Computed values

- orthorhombic RbMnCrF₆ [Imma, #74]: PBE D_calc 3.44 g/cm3, formation energy with respect to competing phases -18 meV per atom, E_coh 4.38 eV/atom [measured: RbMnCrF6 (cubic, Fd-3m): density 3.76 g/cm³ (pycnometry)]
- trigonal Li₂SnTe₂ [P3̄m1, #164]: r2SCAN+rVV10 net magnetization 0.00 Bohr magnetons per atom
- SrMg2Ge2 [I4/mmm]: r2SCAN D_calc 4.00 g/cm3, formation energy with respect to competing phases -9 meV per atom, E_coh 3.12 eV/atom, DOS at the Fermi level 0.23 per eV per atom
- cubic Ti₂CoBe [Fm3̄m, #225]: PBE D_calc 5.18 g/cm3, formation energy with respect to competing phases 71 meV per atom, E_coh 5.04 eV/atom, DOS at the Fermi level 1.28 per eV per atom
- cubic K₂MnBr₆ [Fm3̄m, #225]: PBE calculated electronic band gap 0.69 eV
- Na3MnO4 [Pmn21]: r2SCAN+rVV10 (remark: the magnetic order is undecided) largest local moment 1.47 μB, saturation magnetisation μ_0M_s 0.20 T, magnetic energy difference ΔE = E_other − EFM (lowest-energy other order) 0.0 meV per magnetic atom
- hexagonal ThZr₂I₆ [P6₃/mcm, #193]: r2SCAN+rVV10 (remark: the crystal is unstable) reaction energy for release of solid iodine 1.41 eV per I atom
- rhombohedral ScNbN₂ [R3m, #160]: r2SCAN D_calc 6.28 g/cm3, formation energy with respect to competing phases 109 meV per atom, E_coh 6.77 eV/atom